Relaxed structures from a DFT study of CH2NCH adsorbed on Al/Cu-terminated η2-CuAl(001) (axes b < c < a)

They can include metastable forms and reference structures, such as a clean host or a free molecule. Learned potentials proposed many of the starting structures, and made any amorphous part.

A slab (Al60C2Cu55H3N), relaxed in rev-vdW-DF2 with the first 80 atoms held:
121
Lattice="11.861 0 0 -5.7262 10.3872 0 0 0 27.5" pbc="T T F"
Al 3.222 1.439 6
Cu 5.719 1.651 6.026
Al -0.295 3.516 6
Cu 2.202 3.728 6.026
Al 8.048 5.594 6
Cu -1.315 5.806 6.026
Al 4.531 7.671 6
Cu 7.028 7.883 6.026
Al 1.013 9.749 6
Cu 3.511 9.961 6.026
Al 8.217 1.863 6.053
Al 4.699 3.94 6.053
Al 1.182 6.018 6.053
Al -2.335 8.095 6.053
Al 6.008 10.173 6.053
Cu 1.074 1.818 7.314
Cu 9.417 3.895 7.314
Cu 5.9 5.973 7.314
Cu 2.382 8.05 7.314
Cu -1.135 10.128 7.314
Cu 10.333 1.429 7.399
Cu 6.815 3.507 7.399
Cu 3.298 5.584 7.399
Cu -0.219 7.662 7.399
Cu -3.737 9.739 7.399
Al 5.745 1.694 8.638
Al 2.228 3.772 8.638
Al -1.29 5.849 8.638
Al 7.054 7.926 8.638
Al 3.536 10.004 8.638
Al 2.954 0.985 8.86
Al -0.563 3.063 8.86
Al 7.78 5.14 8.86
Al 4.263 7.217 8.86
Al 0.745 9.295 8.86
Al 0.163 0.276 9.083
Al 8.507 2.353 9.083
Al 4.989 4.431 9.083
Al 1.472 6.508 9.083
Al -2.046 8.586 9.083
Cu 7.436 0.541 10.321
Cu 3.919 2.618 10.321
Cu 0.401 4.696 10.321
Cu -3.116 6.773 10.321
Cu 5.227 8.851 10.321
Cu 4.834 0.152 10.406
Cu 1.317 2.229 10.406
Cu -2.201 4.307 10.406
Cu 6.143 6.384 10.406
Cu 2.625 8.462 10.406
Al 9.552 0.107 11.668
Cu 0.189 0.319 11.694
Al 2.686 0.531 11.72
Al 6.035 2.185 11.668
Cu 8.532 2.397 11.694
Al -0.832 2.608 11.72
Al 2.517 4.262 11.668
Cu 5.015 4.474 11.694
Al 7.512 4.686 11.72
Al -1 6.34 11.668
Cu 1.497 6.551 11.694
Al 3.995 6.763 11.72
Al -4.518 8.417 11.668
Cu -2.02 8.629 11.694
Al 0.477 8.841 11.72
Cu 7.404 0.486 12.982
Cu 3.886 2.564 12.982
Cu 0.369 4.641 12.982
Cu -3.148 6.718 12.982
Cu 5.195 8.796 12.982
Cu 4.802 0.097 13.067
Cu 1.284 2.175 13.067
Cu -2.233 4.252 13.067
Cu 6.111 6.33 13.067
Cu 2.593 8.407 13.067
Al 0.214 0.362 14.305
Al 8.557 2.44 14.305
Al 5.04 4.517 14.305
Al 1.523 6.595 14.305
Al -1.995 8.672 14.305
Al 5.787 1.769 14.532
Al 7.097 8.004 14.529
Al 3.575 10.072 14.537
Al 2.275 3.769 14.588
Al -1.304 5.892 14.577
Al -0.559 3.068 14.694
Al 7.768 5.204 14.747
Al 4.294 7.272 14.743
Al 0.777 9.349 14.746
Al 3.013 1.01 14.754
Cu 0.624 5.062 15.943
Cu 3.191 5.471 16.014
Cu -0.277 7.52 16.021
Cu 10.246 1.292 16.075
Cu 6.754 3.367 16.076
Cu -3.837 9.621 16.083
Cu 7.698 0.968 16.191
Cu 4.17 3.077 16.203
Cu -2.854 7.226 16.194
Cu 5.466 9.29 16.185
Al 0.61 1.081 17.109
Al 8.986 3.142 17.108
Al 5.406 5.148 17.089
Al -1.632 9.294 17.111
Cu -0.45 3.257 17.168
Cu 4.298 7.34 17.247
Cu 3.042 1.182 17.257
Al 5.516 1.3 17.299
Cu 7.904 5.319 17.254
Al 6.802 7.539 17.297
Cu 0.821 9.399 17.255
Al 3.246 9.524 17.274
Al -1.417 5.664 17.539
Al 1.737 6.992 17.452
Al 2.082 3.587 17.614
N 1.139 5.812 18.925
C -0.156 5.577 19.087
C 2.087 4.807 19.341
H 3.086 5.227 19.532
H -0.378 4.831 19.876
H 1.721 4.232 20.208

A slab (Al60C2Cu55H3N), relaxed in rev-vdW-DF2 with the first 80 atoms held:
121
Lattice="11.861 0 0 -5.7262 10.3872 0 0 0 27.5" pbc="T T F"
Al 3.222 1.439 6
Cu 5.719 1.651 6.026
Al -0.295 3.516 6
Cu 2.202 3.728 6.026
Al 8.048 5.594 6
Cu -1.315 5.806 6.026
Al 4.531 7.671 6
Cu 7.028 7.883 6.026
Al 1.013 9.749 6
Cu 3.511 9.961 6.026
Al 8.217 1.863 6.053
Al 4.699 3.94 6.053
Al 1.182 6.018 6.053
Al -2.335 8.095 6.053
Al 6.008 10.173 6.053
Cu 1.074 1.818 7.314
Cu 9.417 3.895 7.314
Cu 5.9 5.973 7.314
Cu 2.382 8.05 7.314
Cu -1.135 10.128 7.314
Cu 10.333 1.429 7.399
Cu 6.815 3.507 7.399
Cu 3.298 5.584 7.399
Cu -0.219 7.662 7.399
Cu -3.737 9.739 7.399
Al 5.745 1.694 8.638
Al 2.228 3.772 8.638
Al -1.29 5.849 8.638
Al 7.054 7.926 8.638
Al 3.536 10.004 8.638
Al 2.954 0.985 8.86
Al -0.563 3.063 8.86
Al 7.78 5.14 8.86
Al 4.263 7.217 8.86
Al 0.745 9.295 8.86
Al 0.163 0.276 9.083
Al 8.507 2.353 9.083
Al 4.989 4.431 9.083
Al 1.472 6.508 9.083
Al -2.046 8.586 9.083
Cu 7.436 0.541 10.321
Cu 3.919 2.618 10.321
Cu 0.401 4.696 10.321
Cu -3.116 6.773 10.321
Cu 5.227 8.851 10.321
Cu 4.834 0.152 10.406
Cu 1.317 2.229 10.406
Cu -2.201 4.307 10.406
Cu 6.143 6.384 10.406
Cu 2.625 8.462 10.406
Al 9.552 0.107 11.668
Cu 0.189 0.319 11.694
Al 2.686 0.531 11.72
Al 6.035 2.185 11.668
Cu 8.532 2.397 11.694
Al -0.832 2.608 11.72
Al 2.517 4.262 11.668
Cu 5.015 4.474 11.694
Al 7.512 4.686 11.72
Al -1 6.34 11.668
Cu 1.497 6.551 11.694
Al 3.995 6.763 11.72
Al -4.518 8.417 11.668
Cu -2.02 8.629 11.694
Al 0.477 8.841 11.72
Cu 7.404 0.486 12.982
Cu 3.886 2.564 12.982
Cu 0.369 4.641 12.982
Cu -3.148 6.718 12.982
Cu 5.195 8.796 12.982
Cu 4.802 0.097 13.067
Cu 1.284 2.175 13.067
Cu -2.233 4.252 13.067
Cu 6.111 6.33 13.067
Cu 2.593 8.407 13.067
Al 0.214 0.362 14.305
Al 8.557 2.44 14.305
Al 5.04 4.517 14.305
Al 1.523 6.595 14.305
Al -1.995 8.672 14.305
Al 5.738 1.754 14.55
Al 2.261 3.844 14.516
Al -1.251 5.914 14.534
Al 7.104 7.99 14.521
Al 3.623 10.084 14.488
Al 7.806 5.185 14.732
Al 2.953 1.047 14.75
Al -0.552 3.094 14.769
Al 4.288 7.271 14.755
Al 0.791 9.319 14.818
Cu 7.638 0.904 15.948
Cu 6.776 3.347 16.026
Cu 3.213 5.434 16.051
Cu -0.305 7.508 16.088
Cu -3.817 9.599 16.065
Cu 10.158 1.299 16.163
Cu 4.189 3.057 16.192
Cu 0.632 5.098 16.168
Cu -2.853 7.207 16.18
Cu 5.488 9.274 16.151
Al 0.575 0.978 17.106
Al 5.411 5.113 17.107
Al -1.61 9.329 17.121
Cu 7.851 5.277 17.211
Al 1.879 7.153 17.152
Al 3.283 9.593 17.217
Cu 3.083 1.14 17.262
Cu -0.518 3.178 17.279
Al 1.984 3.361 17.287
Al -1.586 5.358 17.264
Cu 4.342 7.359 17.256
Al 6.818 7.522 17.284
Al 5.583 1.402 17.447
Cu 0.813 9.356 17.424
Al 8.763 2.906 17.597
N 6.858 1.323 18.91
C 7.106 0.024 18.98
C 7.789 2.326 19.362
H 7.269 3.218 19.745
H 2.148 10.118 19.729
H 8.474 1.919 20.125

A slab (Al60C2Cu55H3N), relaxed in rev-vdW-DF2 with the first 80 atoms held:
121
Lattice="11.861 0 0 -5.7262 10.3872 0 0 0 27.5" pbc="T T F"
Al 3.222 1.439 6
Cu 5.719 1.651 6.026
Al -0.295 3.516 6
Cu 2.202 3.728 6.026
Al 8.048 5.594 6
Cu -1.315 5.806 6.026
Al 4.531 7.671 6
Cu 7.028 7.883 6.026
Al 1.013 9.749 6
Cu 3.511 9.961 6.026
Al 8.217 1.863 6.053
Al 4.699 3.94 6.053
Al 1.182 6.018 6.053
Al -2.335 8.095 6.053
Al 6.008 10.173 6.053
Cu 1.074 1.818 7.314
Cu 9.417 3.895 7.314
Cu 5.9 5.973 7.314
Cu 2.382 8.05 7.314
Cu -1.135 10.128 7.314
Cu 10.333 1.429 7.399
Cu 6.815 3.507 7.399
Cu 3.298 5.584 7.399
Cu -0.219 7.662 7.399
Cu -3.737 9.739 7.399
Al 5.745 1.694 8.638
Al 2.228 3.772 8.638
Al -1.29 5.849 8.638
Al 7.054 7.926 8.638
Al 3.536 10.004 8.638
Al 2.954 0.985 8.86
Al -0.563 3.063 8.86
Al 7.78 5.14 8.86
Al 4.263 7.217 8.86
Al 0.745 9.295 8.86
Al 0.163 0.276 9.083
Al 8.507 2.353 9.083
Al 4.989 4.431 9.083
Al 1.472 6.508 9.083
Al -2.046 8.586 9.083
Cu 7.436 0.541 10.321
Cu 3.919 2.618 10.321
Cu 0.401 4.696 10.321
Cu -3.116 6.773 10.321
Cu 5.227 8.851 10.321
Cu 4.834 0.152 10.406
Cu 1.317 2.229 10.406
Cu -2.201 4.307 10.406
Cu 6.143 6.384 10.406
Cu 2.625 8.462 10.406
Al 9.552 0.107 11.668
Cu 0.189 0.319 11.694
Al 2.686 0.531 11.72
Al 6.035 2.185 11.668
Cu 8.532 2.397 11.694
Al -0.832 2.608 11.72
Al 2.517 4.262 11.668
Cu 5.015 4.474 11.694
Al 7.512 4.686 11.72
Al -1 6.34 11.668
Cu 1.497 6.551 11.694
Al 3.995 6.763 11.72
Al -4.518 8.417 11.668
Cu -2.02 8.629 11.694
Al 0.477 8.841 11.72
Cu 7.404 0.486 12.982
Cu 3.886 2.564 12.982
Cu 0.369 4.641 12.982
Cu -3.148 6.718 12.982
Cu 5.195 8.796 12.982
Cu 4.802 0.097 13.067
Cu 1.284 2.175 13.067
Cu -2.233 4.252 13.067
Cu 6.111 6.33 13.067
Cu 2.593 8.407 13.067
Al 0.214 0.362 14.305
Al 8.557 2.44 14.305
Al 5.04 4.517 14.305
Al 1.523 6.595 14.305
Al -1.995 8.672 14.305
Al 5.804 1.769 14.533
Al 2.263 3.827 14.524
Al -1.255 5.933 14.536
Al 7.15 7.936 14.539
Al 4.255 7.191 14.637
Al 3.479 10.04 14.608
Al 2.982 1.03 14.75
Al -0.529 3.128 14.728
Al 7.843 5.172 14.777
Al 0.742 9.379 14.792
Cu 5.447 9.169 15.825
Cu 10.272 1.319 15.957
Cu 3.195 5.419 16.047
Cu 6.729 3.377 16.095
Cu -0.291 7.532 16.095
Cu -3.863 9.623 16.055
Cu 4.166 3.038 16.185
Cu 0.648 5.124 16.173
Cu 7.796 0.975 16.345
Cu -2.885 7.264 16.276
Al 8.928 3.087 17.13
Al 5.403 5.202 17.113
Al 1.923 7.244 17.127
Cu 4.31 7.374 17.073
Al -1.617 9.311 17.127
Cu -0.493 3.186 17.23
Cu 2.995 1.104 17.26
Al 5.522 1.29 17.297
Al 1.933 3.288 17.255
Cu 7.825 5.378 17.293
Al -1.534 5.461 17.303
Cu 0.945 9.455 17.308
Al 0.373 0.773 17.438
Al 6.746 7.76 17.48
Al 3.8 9.772 17.631
C 5.503 10.058 18.881
N 6.273 8.874 19.121
H 11.049 0.214 19.829
C 6.707 8.516 20.288
H 7.32 7.615 20.375
H 6.471 9.1 21.184
